Computed values

[Pb(C₆H₆O₇)(H₂O)₅] dissolved in water, pentagonal pyramidal, singlet, ligand bound by 1 carboxyl O, protonated at alcohol O and carboxyl O; ligand, in any protonation state: citrate / B3LYP-D4/C-PCM with 12 explicit outer waters / average Pb–O(carboxyl) bond length 2.411 angstrom / mean lead–oxygen distance for inner-sphere water ligands 2.705 angstrom / count of donated hydrogen bonds to outer-sphere water 5 / hydrogen-bond number NHB (donor: outer waters, acceptor: solute) 8